First-principles data

formula	symmetry	case	functional	remark	result
ordered Hf$_{0.5}$Ti$_{0.5}$Si$_{0.5}$Ge$_{0.5}$	Pmm2, no. 25	pressurized to 8 GPa	SCAN	-	electronic density of states near the Fermi level (within about 0.2 eV) 0.469 states/eV per atom
WP	P$\bar{6}$m2, no. 187	-	GGA-PBE	-	electronic density of states near the Fermi level (within about 0.2 eV) 0.398 states/eV per atom; average electron speed at the Fermi level 6.590 10⁵ m/s
CoFeMn$_{2}$	Pmmm, no. 47	ε$_{biax}$ = +1% in the (001) plane	LDA	doubtful	electronic density of states near the Fermi level (within about 0.2 eV) 1.451 states/eV per atom
Li$_{2}$AgSb	Fm$\bar{3}$m, no. 225	-	r²SCAN	-	electronic density of states near the Fermi level (within about 0.2 eV) 0.258 states/eV per atom; average electron speed at the Fermi level 5.914 10⁵ m/s